Computed values

| crystal | case | theory | remark | deformation energy of the surface [eV] | deformation energy of the adsorbate [eV] | interaction energy of the deformed adsorbate and surface [eV] | nonlocal dispersion term of the adsorption energy [eV] |
|---|---|---|---|---|---|---|---|
| Hf(OEt)4 adsorbed on α-cristobalite SiO2(101) with 2.4 OSiMe3 and 2.4 OH per nm² | coverage 0.61 per nm², intact | r2SCAN+rVV10 | one of several forms of this termination | 0.29 | 0.10 | -1.45 | -0.83 |